Computed values

At the DFT-LDA level, the (0001) surface of hcp Co [P63/mmc] (4.0 Å film) shows a net magnetic moment of 1.72 μB per atom.
At the GGA-PBEsol level, orthorhombic CrSb2(0 0 1) surface [Pnnm] (7.9 Å film) shows a net magnetic moment of 1.06 μB per atom.
According to DFT-LDA, Bh-ordered CoPt(11-20) surface (9.4 Å film) has a net magnetic moment of 1.10 μB per atom.
According to r²SCAN, monoclinic PtNi3(1 0 0) surface [C2/m] (12.7 Å film) has a net magnetic moment of 0.75 μB per atom.
At the DFT-LDA level, hexagonal ordered FeGe0.5Si0.5 [P-6m2] shows a net magnetic moment of 0.59 μB per atom. In the lab, FeGe0.5Si0.5 (alloy, cubic FeSi type, P213) shows a saturation moment per atom of 0.1 μB (polycrystal, 5 K, spontaneous moment, SQUID magnetometry).
According to GGA-PBE, a (110) slab of IrCuAl2 (about 8 Å thick, with Ti for the outermost Al) has a net magnetic moment of 0.02 μB per atom.
According to GGA-PBEsol, the (110) surface of Fe2CoNiB2 [Fmm2] (3.6 Å film) has a net magnetic moment of 0.95 μB per atom.
According to revPBE, the (110) surface of FeCo4 [I4/mmm] (5.2 Å film) has a net magnetic moment of 1.95 μB per atom.
At the WC level, L21 Co2FeSi(1 1 0) surface (7.8 Å film) shows a net magnetic moment of 1.24 μB per atom.
According to GGA-PBE, tetragonal MnGaGe(1 0 0) surface [P4/nmm] (9.9 Å film) has a net magnetic moment of 0.79 μB per atom.
At the DFT-LDA level, tetragonal CsMn2P2 [I4/mmm] shows a net magnetic moment of 0.74 μB per atom.
According to optB88-vdW, 3R-AgCrO2 (remark: not the ground state) has a net magnetic moment of 0.75 μB per atom.